Relaxed structures from a DFT study of N on P's site at the coherent twin boundary on (111) in GaP (F-43m); a rotation twin

They can include metastable forms, forms that only their symmetry keeps from distorting, and reference structures, such as a clean host or a free molecule. Many lattices were held, and may come from another functional. Learned potentials proposed many of the starting structures, and made any amorphous part.

A periodic cell with the fault and a point defect at one site (144 Ga, 1 N and 143 P atoms), relaxed in r2SCAN:
288
Lattice="11.5961 -6.695 0 0 13.3901 0 0 0 37.8991" pbc="T T T"
Ga 5.802 -3.351 0.005
Ga 9.664 -3.349 0.003
Ga -0.001 -0.001 0
Ga 3.863 -0.001 0.003
Ga 7.73 -0.001 -0.004
Ga 1.931 3.346 0.003
Ga 5.793 3.344 0.005
Ga 9.663 3.348 0.003
Ga -0.001 6.7 0.005
Ga 3.865 6.695 -0.004
Ga 7.731 6.694 0.003
Ga 1.932 10.043 0.003
P 5.807 -3.353 2.376
P 9.665 -3.348 2.373
P -0.001 0 2.369
P 3.863 -0.002 2.373
P 7.73 0 2.363
P 1.93 3.347 2.373
P 5.788 3.342 2.376
P 9.662 3.349 2.373
P -0.001 6.706 2.376
P 3.865 6.695 2.363
P 7.732 6.693 2.373
P 1.933 10.045 2.373
Ga 7.742 -4.47 3.177
Ga 1.929 -1.115 3.166
Ga 5.8 -1.118 3.156
Ga 9.664 -1.113 3.155
Ga -0.001 2.228 3.166
Ga 3.854 2.225 3.177
Ga 7.727 2.23 3.155
Ga 1.932 5.582 3.156
Ga 5.795 5.577 3.155
Ga 9.666 5.58 3.166
Ga 0 8.94 3.177
Ga 3.868 8.925 3.155
P 1.931 -1.114 5.537
P 5.803 -1.119 5.521
P 9.664 -1.11 5.521
P 0 2.23 5.537
P 7.726 2.23 5.521
P 1.932 5.585 5.521
P 5.794 5.576 5.521
P 9.666 5.581 5.537
P 3.871 8.924 5.521
P 7.753 -4.476 5.553
P 3.844 2.219 5.553
P 0 8.953 5.553
Ga 3.87 -2.234 6.307
Ga 7.737 -2.233 6.313
Ga 5.794 1.112 6.313
Ga 9.662 1.123 6.313
Ga 0 4.469 6.307
Ga 3.859 4.462 6.313
Ga 7.727 4.461 6.307
Ga 1.934 7.818 6.313
Ga 5.803 7.807 6.313
Ga 9.692 -5.595 6.365
Ga 1.905 1.1 6.365
Ga 0 11.192 6.365
P 3.871 -2.234 8.666
P 7.738 -2.231 8.677
P 5.795 1.111 8.677
P 9.662 1.123 8.677
P 0.001 4.47 8.666
P 3.86 4.464 8.677
P 7.727 4.462 8.667
P 1.937 7.818 8.677
P 5.803 7.806 8.677
P 9.706 -5.602 8.754
P 1.893 1.093 8.754
P 0.001 11.207 8.754
Ga 5.804 -3.349 9.46
Ga 9.672 -3.346 9.469
Ga 3.863 -0.006 9.469
Ga 7.732 0.001 9.469
Ga 1.926 3.349 9.469
Ga 5.795 3.346 9.46
Ga 9.661 3.356 9.469
Ga 0.001 6.701 9.46
Ga 3.867 6.696 9.469
Ga 7.736 6.689 9.469
Ga 1.938 10.05 9.469
Ga 0.001 0.001 9.773
P 5.811 -3.353 11.836
P 9.716 -3.416 11.838
N 0.002 0.001 11.838
P 3.781 -0.008 11.838
P 7.732 0.001 11.844
P 1.883 3.279 11.838
P 5.787 3.342 11.836
P 9.7 3.428 11.838
P 0.001 6.71 11.836
P 3.867 6.696 11.844
P 7.818 6.687 11.838
P 1.899 10.122 11.838
Ga 9.914 -5.721 12.52
Ga 1.685 0.973 12.52
Ga 0.001 11.447 12.52
Ga 7.767 -2.264 12.619
Ga 3.873 -2.235 12.62
Ga 5.752 1.103 12.619
Ga 9.676 1.165 12.619
Ga 3.831 4.431 12.619
Ga 0.001 4.473 12.62
Ga 7.725 4.46 12.62
Ga 5.846 7.798 12.619
Ga 1.922 7.859 12.619
P 9.712 -5.605 14.912
P 1.887 1.09 14.912
P 0.001 11.214 14.912
P 3.865 -2.23 14.985
P 7.742 -2.234 14.979
P 5.791 1.11 14.979
P 9.663 1.128 14.979
P 0.001 4.462 14.985
P 3.856 4.461 14.979
P 7.734 4.466 14.985
P 1.936 7.823 14.979
P 5.808 7.805 14.979
Ga 7.765 -4.481 15.72
Ga 3.834 2.214 15.72
Ga 0.001 8.965 15.72
Ga 1.925 -1.11 15.77
Ga 5.801 -1.123 15.767
Ga 9.67 -1.109 15.767
Ga 0.001 2.223 15.77
Ga 7.724 2.235 15.768
Ga 1.928 5.586 15.768
Ga 5.797 5.572 15.767
Ga 9.673 5.585 15.77
Ga 3.874 8.93 15.767
P 7.749 -4.473 18.101
P 1.932 -1.115 18.134
P 5.802 -1.118 18.134
P 9.665 -1.111 18.134
P 0 2.231 18.134
P 3.848 2.222 18.101
P 7.727 2.231 18.134
P 1.932 5.584 18.134
P 5.796 5.577 18.134
P 9.665 5.581 18.135
P 0 8.947 18.101
P 3.87 8.926 18.134
Ga 5.813 -3.355 18.907
Ga 9.665 -3.347 18.918
Ga 0 0.001 18.928
Ga 3.865 0 18.918
Ga 7.731 0 18.925
Ga 1.932 3.348 18.918
Ga 5.784 3.34 18.907
Ga 9.663 3.349 18.918
Ga 0 6.712 18.907
Ga 3.866 6.695 18.925
Ga 7.731 6.695 18.918
Ga 1.934 10.043 18.918
P 5.804 -3.351 21.28
P 9.663 -3.347 21.287
P 0 0 21.294
P 3.865 0 21.287
P 7.73 0 21.293
P 1.933 3.348 21.287
P 5.791 3.344 21.28
P 9.663 3.347 21.287
P -0.001 6.703 21.28
P 3.865 6.695 21.293
P 7.73 6.696 21.287
P 1.932 10.042 21.287
Ga 9.662 -5.578 22.081
Ga 3.869 -2.234 22.073
Ga 7.731 -2.232 22.081
Ga 1.933 1.116 22.081
Ga 5.796 1.116 22.081
Ga 9.663 1.117 22.081
Ga -0.001 4.468 22.073
Ga 3.864 4.463 22.081
Ga 7.726 4.461 22.072
Ga 1.932 7.812 22.081
Ga 5.798 7.811 22.081
Ga -0.001 11.157 22.082
P 9.662 -5.579 24.45
P 3.866 -2.233 24.444
P 7.729 -2.233 24.45
P 11.595 -2.23 24.444
P 7.728 4.462 24.444
P 1.931 7.811 24.45
P 1.932 1.116 24.45
P 5.796 1.116 24.45
P 9.663 1.116 24.45
P 3.864 4.462 24.45
P 11.595 4.463 24.45
P 5.797 7.811 24.45
Ga 7.73 -4.464 25.242
Ga 11.595 -4.462 25.238
Ga 1.933 -1.117 25.238
Ga 5.796 -1.117 25.24
Ga 9.662 -1.117 25.24
Ga 3.864 2.231 25.242
Ga 7.729 2.231 25.24
Ga 11.595 2.231 25.242
Ga 1.931 5.579 25.24
Ga 5.797 5.579 25.24
Ga 9.66 5.578 25.238
Ga 3.864 8.926 25.24
P 11.594 -4.464 27.607
P 5.796 -1.117 27.608
P 9.662 -1.117 27.608
P 3.864 2.231 27.61
P 7.729 2.231 27.608
P 11.595 2.231 27.61
P 1.931 5.578 27.608
P 5.797 5.578 27.608
P 9.661 5.578 27.607
P 3.864 8.926 27.608
P 7.729 8.926 27.61
P 1.931 12.273 27.608
Ga 9.662 -3.348 28.405
Ga 3.864 -0.001 28.405
Ga 7.729 -0.001 28.405
Ga 11.594 -0.001 28.406
Ga 1.93 3.347 28.405
Ga 5.796 3.346 28.406
Ga 9.661 3.347 28.405
Ga 3.864 6.694 28.405
Ga 7.729 6.694 28.405
Ga 11.594 6.694 28.404
Ga 1.931 10.042 28.405
Ga 5.796 10.041 28.406
P 9.662 -3.348 30.787
P 3.864 -0.001 30.787
P 7.729 -0.001 30.787
P 11.595 -0.001 30.787
P 1.931 3.347 30.787
P 5.797 3.347 30.787
P 9.662 3.347 30.787
P 3.864 6.694 30.787
P 7.729 6.694 30.787
P 11.595 6.694 30.787
P 1.932 10.042 30.787
P 5.797 10.042 30.787
Ga 11.595 -4.464 31.581
Ga 5.797 -1.117 31.581
Ga 9.662 -1.117 31.58
Ga 3.864 2.231 31.579
Ga 7.73 2.231 31.58
Ga 11.595 2.231 31.579
Ga 1.931 5.578 31.58
Ga 5.797 5.578 31.58
Ga 9.662 5.578 31.581
Ga 3.864 8.926 31.581
Ga 7.73 8.926 31.579
Ga 1.932 12.273 31.581
P 7.73 -4.464 33.947
P 1.933 -1.117 33.949
P 5.797 -1.117 33.949
P 9.663 -1.116 33.949
P -0.001 2.232 33.949
P 3.864 2.231 33.947
P 7.73 2.231 33.949
P 1.932 5.579 33.948
P 5.797 5.578 33.949
P 9.662 5.578 33.949
P -0.001 8.926 33.947
P 3.865 8.926 33.949
Ga 9.663 -5.58 34.739
Ga 3.866 -2.233 34.742
Ga 7.731 -2.233 34.739
Ga 1.932 1.115 34.739
Ga 5.797 1.115 34.739
Ga 9.663 1.116 34.739
Ga -0.001 4.464 34.742
Ga 3.864 4.462 34.739
Ga 7.729 4.462 34.742
Ga 1.932 7.811 34.739
Ga 5.798 7.81 34.739
Ga -0.001 11.158 34.739
P 9.663 -5.58 37.108
P 3.867 -2.234 37.113
P 7.731 -2.233 37.108
P 1.932 1.115 37.109
P 5.795 1.114 37.108
P 9.663 1.117 37.108
P -0.001 4.466 37.113
P 3.863 4.462 37.108
P 7.727 4.461 37.113
P 1.932 7.812 37.108
P 5.799 7.809 37.108
P -0.001 11.158 37.109

A periodic cell with the fault and a point defect at one site (144 Ga, 1 N and 143 P atoms), relaxed in r2SCAN:
288
Lattice="11.5961 -6.695 0 0 13.3901 0 0 0 37.8991" pbc="T T T"
Ga 9.676 -3.355 0.021
Ga 5.802 -3.35 0.001
Ga 0.004 0 0.008
Ga 3.864 0 0.007
Ga 7.733 -0.003 0.001
Ga 1.934 3.343 0.007
Ga 5.789 3.34 0.022
Ga 9.663 3.346 0.001
Ga 0.003 6.695 0.001
Ga 3.866 6.696 0.001
Ga 7.731 6.692 0.001
Ga 1.934 10.053 0.021
P 9.686 -3.36 2.397
P 5.803 -3.348 2.367
P 0.003 0.001 2.378
P 3.864 0.001 2.377
P 7.734 -0.003 2.367
P 1.934 3.345 2.377
P 5.778 3.335 2.398
P 9.661 3.347 2.367
P 0.002 6.698 2.367
P 3.865 6.699 2.367
P 7.73 6.692 2.367
P 1.934 10.067 2.397
Ga 7.735 -4.466 3.157
Ga 1.934 -1.082 3.205
Ga 5.8 -1.116 3.156
Ga 9.669 -1.117 3.157
Ga 0.03 2.216 3.205
Ga 3.838 2.215 3.205
Ga 7.729 2.229 3.157
Ga 1.934 5.581 3.156
Ga 5.795 5.579 3.157
Ga 9.663 5.579 3.156
Ga 0 8.931 3.157
Ga 3.867 8.931 3.157
P 7.731 -4.462 5.522
P 5.791 -1.11 5.518
P 9.664 -1.113 5.522
P 7.731 2.233 5.522
P 1.933 5.574 5.518
P 5.797 5.581 5.522
P 9.671 5.585 5.518
P -0.001 8.929 5.522
P 3.867 8.929 5.522
P 1.933 -1.062 5.593
P 0.045 2.208 5.593
P 3.82 2.208 5.593
Ga 9.668 -5.569 6.307
Ga 7.725 -2.226 6.296
Ga 11.592 -2.237 6.307
Ga 5.793 1.125 6.307
Ga 9.663 1.118 6.313
Ga 3.87 4.458 6.307
Ga 7.738 4.469 6.296
Ga 1.934 7.806 6.296
Ga 5.798 7.812 6.312
Ga 0.01 11.16 6.307
Ga 3.856 11.161 6.307
Ga 1.933 1.118 6.612
P 9.748 -5.574 8.664
P 3.82 -2.156 8.663
P 7.719 -2.222 8.658
N 1.932 1.119 8.671
P 5.712 1.121 8.664
P 9.662 1.119 8.676
P 0.039 4.391 8.663
P 3.824 4.391 8.663
P 7.742 4.473 8.658
P 1.932 7.801 8.658
P 5.797 7.813 8.676
P 0.044 11.234 8.663
Ga 9.658 -3.342 9.437
Ga 0.247 0.146 9.359
Ga 3.617 0.146 9.358
Ga 1.932 3.065 9.359
Ga 5.802 3.353 9.437
Ga 1.932 10.041 9.437
Ga 5.766 -3.309 9.453
Ga 7.683 0.012 9.453
Ga 9.694 3.387 9.453
Ga 0.015 6.653 9.453
Ga 3.849 6.653 9.453
Ga 7.777 6.707 9.453
P 5.787 -3.337 11.827
P 9.653 -3.339 11.815
P 0.046 0.031 11.764
P 3.816 0.031 11.764
P 7.717 0.009 11.827
P 1.931 3.296 11.764
P 5.805 3.356 11.815
P 9.673 3.359 11.827
P 0 6.686 11.827
P 3.862 6.686 11.827
P 7.742 6.704 11.827
P 1.932 10.036 11.815
Ga 9.689 -5.574 12.584
Ga 3.849 -2.206 12.584
Ga 7.723 -2.224 12.614
Ga 5.769 1.121 12.584
Ga 9.662 1.12 12.607
Ga 0.01 4.443 12.584
Ga 3.851 4.443 12.584
Ga 7.735 4.47 12.614
Ga 1.931 7.808 12.614
Ga 5.797 7.814 12.607
Ga 0.014 11.185 12.584
Ga 1.931 1.12 12.667
P 9.673 -5.579 14.959
P 3.861 -2.218 14.959
P 7.729 -2.229 14.978
P 1.931 1.119 15.014
P 5.786 1.116 14.959
P 9.662 1.119 14.973
P 0.007 4.459 14.959
P 3.856 4.458 14.959
P 7.729 4.467 14.978
P 1.931 7.814 14.978
P 5.796 7.814 14.973
P 0.002 11.173 14.959
Ga 7.736 -4.465 15.756
Ga 11.591 -4.458 15.776
Ga 5.793 -1.111 15.762
Ga 9.669 -1.117 15.756
Ga 3.868 2.237 15.776
Ga 7.723 2.23 15.756
Ga 11.594 2.243 15.755
Ga 1.931 5.579 15.762
Ga 5.789 5.579 15.756
Ga 9.665 5.584 15.762
Ga 3.864 8.938 15.756
Ga 1.931 12.273 15.776
P 7.732 -4.463 18.127
P 11.592 -4.46 18.142
P 5.796 -1.114 18.131
P 9.665 -1.116 18.127
P 3.867 2.235 18.142
P 7.727 2.232 18.127
P 11.595 2.236 18.127
P 1.931 5.58 18.131
P 5.794 5.579 18.127
P 9.663 5.581 18.131
P 3.864 8.932 18.127
P 1.931 12.273 18.141
Ga 11.594 -6.694 18.928
Ga 5.798 -3.347 18.92
Ga 9.66 -3.345 18.927
Ga 3.865 0.001 18.927
Ga 7.731 0 18.92
Ga 11.595 0.003 18.919
Ga 9.661 3.348 18.92
Ga 1.931 3.35 18.927
Ga 5.799 3.35 18.927
Ga 3.864 6.698 18.92
Ga 7.728 6.695 18.92
Ga 1.931 10.042 18.927
P 11.595 -6.695 21.296
P 5.798 -3.348 21.29
P 9.661 -3.346 21.296
P 3.865 0 21.296
P 7.73 0 21.29
P 1.932 3.348 21.296
P 5.799 3.349 21.296
P 9.662 3.347 21.29
P -0.001 6.696 21.29
P 3.864 6.696 21.29
P 7.729 6.695 21.29
P 1.932 10.041 21.295
Ga 3.865 -2.233 22.085
Ga 7.729 -2.231 22.085
Ga 11.594 -2.23 22.085
Ga 1.932 1.116 22.086
Ga 5.798 1.116 22.085
Ga 9.662 1.116 22.083
Ga 3.865 4.465 22.085
Ga 7.731 4.464 22.085
Ga 11.594 4.462 22.085
Ga 1.932 7.81 22.085
Ga 5.797 7.811 22.083
Ga 9.661 7.811 22.085
P 7.729 -2.233 24.455
P 1.932 1.114 24.455
P 5.798 1.115 24.454
P 9.663 1.114 24.453
P -0.001 4.463 24.454
P 3.866 4.462 24.454
P 7.731 4.462 24.455
P 1.932 7.808 24.455
P 5.798 7.809 24.453
P 9.663 7.809 24.454
P -0.001 11.156 24.454
P 3.866 11.156 24.454
Ga 5.797 -1.117 25.246
Ga 9.662 -1.118 25.245
Ga -0.001 2.23 25.245
Ga 3.865 2.23 25.245
Ga 7.731 2.23 25.245
Ga 1.933 5.577 25.246
Ga 5.798 5.578 25.245
Ga 9.663 5.577 25.246
Ga -0.001 8.925 25.245
Ga 3.865 8.924 25.245
Ga 7.73 8.925 25.245
Ga 1.933 12.272 25.245
P 5.798 -1.118 27.614
P 9.664 -1.118 27.614
P 0 2.229 27.614
P 3.866 2.229 27.614
P 7.731 2.229 27.614
P 1.933 5.577 27.614
P 5.798 5.577 27.614
P 9.664 5.577 27.614
P 0 8.924 27.614
P 3.866 8.924 27.614
P 7.731 8.924 27.614
P 1.933 12.272 27.614
Ga 9.663 -3.35 28.41
Ga 3.866 -0.003 28.411
Ga 7.731 -0.003 28.411
Ga 1.933 3.345 28.411
Ga 5.798 3.345 28.41
Ga 9.664 3.345 28.411
Ga 0 6.692 28.411
Ga 3.865 6.692 28.411
Ga 7.731 6.692 28.411
Ga 1.933 10.04 28.41
Ga 5.798 10.04 28.411
Ga 0 13.387 28.411
P 9.665 -3.351 30.791
P 3.867 -0.004 30.793
P 7.732 -0.004 30.792
P 1.934 3.345 30.793
P 5.799 3.344 30.791
P 9.664 3.344 30.792
P 0.001 6.692 30.792
P 3.866 6.692 30.792
P 7.732 6.692 30.792
P 1.934 10.039 30.791
P 5.8 10.04 30.792
P 0 13.386 30.793
Ga 5.8 -1.119 31.588
Ga 9.665 -1.12 31.585
Ga 0.001 2.229 31.584
Ga 3.867 2.228 31.585
Ga 7.732 2.228 31.585
Ga 1.934 5.577 31.588
Ga 5.799 5.576 31.585
Ga 9.664 5.575 31.588
Ga 0.002 8.924 31.585
Ga 3.866 8.924 31.585
Ga 7.733 8.923 31.585
Ga 1.934 12.271 31.585
P 5.802 -1.121 33.957
P 9.666 -1.12 33.953
P 0.001 2.228 33.952
P 3.867 2.228 33.952
P 7.731 2.228 33.952
P 1.934 5.579 33.957
P 5.798 5.575 33.952
P 9.662 5.575 33.957
P 0.001 8.925 33.952
P 3.867 8.925 33.952
P 7.733 8.923 33.953
P 1.934 12.271 33.952
Ga 7.736 -2.237 34.748
Ga 1.934 1.112 34.742
Ga 5.798 1.113 34.745
Ga 9.665 1.113 34.741
Ga 0.002 4.459 34.745
Ga 3.866 4.459 34.745
Ga 7.727 4.457 34.748
Ga 1.934 7.813 34.748
Ga 5.799 7.807 34.741
Ga 9.666 7.807 34.746
Ga 0.002 11.156 34.745
Ga 3.866 11.156 34.745
P 9.667 -5.582 37.115
P 3.867 -2.232 37.115
P 7.741 -2.238 37.119
P 1.934 1.114 37.111
P 5.798 1.113 37.115
P 9.665 1.114 37.109
P 0.003 4.461 37.115
P 3.865 4.461 37.115
P 7.723 4.456 37.119
P 1.934 7.819 37.119
P 5.8 7.809 37.108
P 0.001 11.159 37.115

A periodic cell with the fault and a point defect at one site (144 Ga, 1 N and 143 P atoms), relaxed in r2SCAN:
288
Lattice="11.5961 -6.695 0 0 13.3901 0 0 0 37.8991" pbc="T T T"
Ga 7.73 -0.002 -0.003
Ga 9.662 3.346 -0.003
Ga -0.001 6.694 -0.003
Ga 3.864 6.694 -0.003
Ga 7.729 6.693 -0.003
Ga 5.798 10.041 -0.003
P 9.662 -3.349 2.365
P 3.864 -0.002 2.365
P 7.731 -0.003 2.367
P 1.931 3.346 2.365
P 5.796 3.346 2.365
P 9.66 3.346 2.367
P -0.001 6.695 2.367
P 3.863 6.695 2.367
P 7.728 6.692 2.367
P 11.594 6.694 2.365
P 1.931 10.041 2.365
P 5.798 10.041 2.367
Ga 11.594 -4.465 3.156
Ga 5.796 -1.117 3.157
Ga 9.665 -1.118 3.159
Ga 3.864 2.23 3.156
Ga 7.727 2.229 3.159
Ga 11.594 2.233 3.159
Ga 1.931 5.578 3.157
Ga 5.794 5.577 3.159
Ga 9.662 5.578 3.157
Ga 3.864 8.928 3.159
Ga 7.732 8.924 3.159
Ga 1.931 12.273 3.156
P 11.594 -4.465 5.525
P 5.797 -1.117 5.526
P 9.668 -1.12 5.529
P 3.864 2.231 5.525
P 7.724 2.227 5.529
P 11.594 2.236 5.529
P 1.931 5.579 5.526
P 5.791 5.575 5.529
P 9.661 5.578 5.526
P 3.865 8.932 5.529
P 7.734 8.922 5.529
P 1.931 12.273 5.525
Ga 3.864 -2.225 6.325
Ga 7.732 -2.233 6.313
Ga 1.932 1.115 6.309
Ga 5.79 1.11 6.325
Ga 9.662 1.115 6.313
Ga 0.006 4.459 6.325
Ga 3.856 4.459 6.325
Ga 7.728 4.462 6.313
Ga 11.594 4.47 6.325
Ga 1.932 7.812 6.313
Ga 5.797 7.809 6.313
Ga 9.668 7.806 6.325
P 9.676 -5.586 8.697
P 3.862 -2.218 8.697
P 7.731 -2.233 8.678
P 1.931 1.115 8.677
P 5.783 1.109 8.697
P 9.662 1.115 8.678
P 0.011 4.454 8.697
P 3.852 4.454 8.697
P 7.728 4.462 8.678
P 1.932 7.812 8.678
P 5.797 7.81 8.678
P 0.001 11.172 8.697
Ga 5.796 -3.346 9.471
Ga 9.663 -3.348 9.476
Ga 0.024 0.014 9.519
Ga 3.839 0.014 9.519
Ga 7.728 0 9.471
Ga 1.932 3.318 9.519
Ga 5.797 3.347 9.476
Ga 9.664 3.349 9.471
Ga 0 6.693 9.471
Ga 3.864 6.692 9.471
Ga 7.732 6.695 9.471
Ga 1.932 10.043 9.476
P 5.798 -3.346 11.848
P 7.73 -0.002 11.848
P 9.662 3.349 11.848
P 0.001 6.695 11.848
P 3.863 6.695 11.848
P 7.731 6.693 11.848
P 9.67 -3.351 11.85
P 0.043 0.025 11.918
P 3.821 0.025 11.918
P 1.932 3.297 11.918
P 5.791 3.343 11.85
P 1.932 10.05 11.85
Ga 3.871 -2.224 12.637
Ga 7.737 -2.236 12.631
Ga 5.794 1.106 12.637
Ga 9.663 1.116 12.636
Ga 0.009 4.464 12.637
Ga 3.855 4.464 12.637
Ga 7.724 4.46 12.631
Ga 11.589 4.471 12.637
Ga 1.932 7.818 12.631
Ga 5.797 7.81 12.636
Ga 9.666 7.802 12.637
Ga 1.932 1.116 12.933
P 9.748 -5.582 14.993
P 3.827 -2.157 14.993
P 7.74 -2.237 14.993
N 1.932 1.116 14.991
P 5.714 1.112 14.993
P 9.663 1.117 14.998
P 0.045 4.394 14.993
P 3.82 4.392 14.993
P 7.721 4.458 14.993
P 1.932 7.822 14.993
P 5.798 7.811 14.998
P 0.039 11.234 14.993
Ga 1.932 -0.83 15.676
Ga 0.248 2.09 15.677
Ga 3.617 2.089 15.676
Ga 7.775 -4.475 15.774
Ga 5.8 -1.117 15.769
Ga 9.696 -1.148 15.774
Ga 7.685 2.22 15.774
Ga 5.765 5.546 15.774
Ga 1.933 5.582 15.769
Ga 9.661 5.579 15.769
Ga 0.012 8.972 15.774
Ga 3.853 8.972 15.774
P 7.74 -4.469 18.135
P 1.934 -1.061 18.068
P 5.797 -1.113 18.137
P 9.674 -1.117 18.135
P 0.048 2.206 18.068
P 3.819 2.205 18.068
P 7.724 2.226 18.135
P 11.595 2.243 18.135
P 1.933 5.577 18.138
P 5.789 5.577 18.135
P 9.667 5.582 18.137
P 3.869 8.938 18.135
Ga 9.696 -3.364 18.876
Ga 5.807 -3.343 18.923
Ga 0.009 0.006 18.926
Ga 3.858 0.005 18.925
Ga 7.733 -0.007 18.923
Ga 1.934 3.339 18.926
Ga 5.767 3.33 18.875
Ga 9.657 3.352 18.923
Ga 0.008 6.701 18.923
Ga 3.86 6.701 18.923
Ga 7.731 6.688 18.923
Ga 1.934 10.08 18.876
P 9.682 -3.356 21.257
P 5.803 -3.348 21.289
P 0.003 0.002 21.29
P 3.865 0.002 21.29
P 7.735 -0.002 21.289
P 1.934 3.347 21.29
P 5.782 3.339 21.257
P 9.661 3.348 21.289
P 0.002 6.7 21.289
P 3.865 6.7 21.289
P 7.729 6.693 21.289
P 1.934 10.064 21.257
Ga 9.665 -5.579 22.074
Ga 3.867 -2.23 22.074
Ga 7.746 -2.239 22.063
Ga 1.934 1.117 22.083
Ga 5.799 1.116 22.074
Ga 9.665 1.117 22.08
Ga 0.002 4.464 22.074
Ga 3.866 4.464 22.074
Ga 7.718 4.456 22.063
Ga 1.934 7.828 22.063
Ga 5.799 7.812 22.081
Ga 0.001 11.16 22.074
P 9.665 -5.578 24.443
P 3.866 -2.231 24.443
P 7.738 -2.234 24.436
P 1.934 1.117 24.45
P 5.799 1.117 24.443
P 9.665 1.117 24.448
P 0.001 4.464 24.443
P 3.867 4.464 24.443
P 7.725 4.46 24.436
P 1.934 7.819 24.436
P 5.799 7.812 24.448
P 0.001 11.159 24.443
Ga 7.733 -4.463 25.236
Ga 1.934 -1.116 25.237
Ga 5.803 -1.117 25.228
Ga 9.665 -1.116 25.236
Ga 0 2.233 25.237
Ga 3.867 2.233 25.237
Ga 7.731 2.232 25.236
Ga 1.934 5.584 25.228
Ga 5.798 5.579 25.236
Ga 9.66 5.578 25.228
Ga 0.001 8.929 25.236
Ga 3.866 8.928 25.236
P 7.732 -4.463 27.604
P 1.933 -1.116 27.604
P 5.8 -1.116 27.598
P 9.664 -1.116 27.604
P 0 2.232 27.604
P 3.867 2.232 27.604
P 7.731 2.232 27.604
P 1.933 5.581 27.598
P 5.799 5.579 27.604
P 9.663 5.579 27.599
P 0.001 8.927 27.604
P 3.866 8.927 27.604
Ga 5.799 -3.347 28.4
Ga 9.664 -3.347 28.401
Ga -0.001 -0.001 28.399
Ga 3.867 0 28.398
Ga 7.731 0 28.399
Ga 1.933 3.349 28.398
Ga 5.799 3.348 28.402
Ga 9.664 3.348 28.399
Ga 0.001 6.695 28.4
Ga 3.865 6.695 28.399
Ga 7.731 6.695 28.399
Ga 1.933 10.043 28.401
P 5.798 -3.348 30.781
P 9.663 -3.348 30.782
P 0 -0.001 30.78
P 3.866 -0.001 30.78
P 7.731 0 30.781
P 1.933 3.348 30.78
P 5.798 3.347 30.783
P 9.663 3.347 30.781
P 0 6.695 30.781
P 3.865 6.695 30.781
P 7.731 6.695 30.781
P 1.933 10.042 30.782
Ga 7.731 -4.464 31.574
Ga 1.933 -1.116 31.574
Ga 5.798 -1.116 31.574
Ga 9.663 -1.116 31.574
Ga 0 2.232 31.574
Ga 3.865 2.231 31.574
Ga 7.731 2.231 31.575
Ga 1.933 5.579 31.574
Ga 5.798 5.579 31.574
Ga 9.663 5.579 31.575
Ga 0 8.927 31.574
Ga 3.866 8.926 31.575
P 5.797 -1.117 33.942
P 9.663 -1.117 33.942
P -0.001 2.23 33.942
P 3.865 2.23 33.942
P 7.73 2.23 33.943
P 1.932 5.578 33.942
P 5.797 5.578 33.942
P 9.663 5.578 33.943
P -0.001 8.925 33.942
P 3.865 8.925 33.943
P 7.73 8.926 33.942
P 1.932 12.273 33.942
Ga 7.73 -2.233 34.734
Ga 1.932 1.115 34.734
Ga 5.798 1.115 34.734
Ga 9.663 1.115 34.734
Ga -0.001 4.462 34.734
Ga 3.865 4.462 34.734
Ga 7.73 4.462 34.734
Ga 1.932 7.81 34.734
Ga 5.797 7.81 34.735
Ga 9.663 7.81 34.734
Ga -0.001 11.157 34.734
Ga 3.865 11.157 34.734
P 7.729 -2.233 37.103
P 1.931 1.114 37.103
P 5.797 1.114 37.104
P 9.662 1.115 37.104
P -0.001 4.462 37.104
P 3.864 4.463 37.104
P 7.729 4.462 37.103
P 11.595 4.462 37.104
P 1.931 7.809 37.103
P 5.797 7.809 37.104
P 9.662 7.809 37.104
P 3.865 11.157 37.104
Ga 9.662 -3.349 37.895
Ga 3.864 -0.001 37.895
Ga 1.932 3.346 37.895
Ga 5.797 3.346 37.895
Ga 11.595 6.694 37.895
Ga 1.932 10.041 37.895
